Calculated properties

rock-salt PbTe, (001)-plane biaxial strain: +1%, cell clamped out of plane | GW (G₀W₀@PBEsol) | computed Eg^dir 1.085 eV [measured: unstrained PbTe (rocksalt, Fm-3m): smallest direct gap 0.32 eV (300 K)]